First-principles data

Formula & System & Functional & Length of the Si–O bond to the leaving group [angstrom] & Si-F bond length (entering group) [angstrom] & Entering group–reaction centre–leaving group bond angle [degrees] \\
\hline
the first intermediate in the aqueous cleavage of the Si-O bond of Si(OH)3-OSi(OH)3 (a cluster model of SiO2) by HF with H3PO4 & 3 further explicit waters, etchant at 1 mol/L, its parts already together, associative path; at this point: adduct & B3LYP-D4/C-PCM & 1.662 & 1.754 & 91 \\